Simulation summary

Formula, Space group, Case, Functional, Result, experimental value
Hf2ZrCo3Ni3Ga3, Imm2, -, HSE06, DOS within ~0.4 eV of E_F 0.126 states/eV per atom; spin polarisation in the vicinity of the Fermi level 97.20 %; largest atomic spin magnetic moment 1.669 Bohr magnetons, -
ordered Ba₀.₅Ca₀.₅MgAu₂Sn, No. 21, -, WC, DOS within ~0.4 eV of E_F 0.491 states/eV per atom, -
CeLiS₂, No. 166, -, PBEsol+SOC, DOS within ~0.4 eV of E_F 1.593 states/eV per atom; largest atomic spin magnetic moment 0.840 Bohr magnetons; largest absolute orbital contribution to an atom's magnetic moment 0.665 Bohr magnetons, -
Sn₇C, No. 215, -, r2SCAN, DOS within ~0.4 eV of E_F 0.322 states/eV per atom; Hill shear modulus 23.09 GPa; Young's modulus (Voigt–Reuss–Hill average) 60.43 GPa; maximum phonon frequency at Γ (simulation cell) 428.2 cm⁻¹; ΔH_mix from the Fd3̄m end members C and Sn 410.8 meV atom⁻¹; Poisson's ratio (Hill) 0.308, -
ordered Hf₃Te₁.₅Se₀.₅, No. 38, -, r2SCAN+D3(BJ), DOS within ~0.4 eV of E_F 0.436 states/eV per atom; maximum phonon frequency at Γ (simulation cell) 193.2 cm⁻¹; formation energy referenced to the I4/mmm phases of Hf₃Te₂ and Hf₃Se₂ 9.313 meV atom⁻¹, -
In₄PdNi₃, No. 229, -, LDA, DOS within ~0.4 eV of E_F 0.433 states/eV per atom; formation energy referenced to the Pm3̄m phases of PdIn and NiIn 25.06 meV atom⁻¹, -
V₆C₅, No. 12, on the lattice of Nb6C5, r2SCAN+SOC, DOS within ~0.4 eV of E_F 0.645 states/eV per atom, -
PtMn₃, No. 166, -, AM05, DOS within ~0.4 eV of E_F 1.398 states/eV per atom; spin polarisation in the vicinity of the Fermi level 8.46 %; largest atomic spin magnetic moment 0.497 Bohr magnetons, "PtMn3 (Cu3Au type, Pm-3m): ordered moment = 3 μB (for Mn, 77 K, atomically ordered)"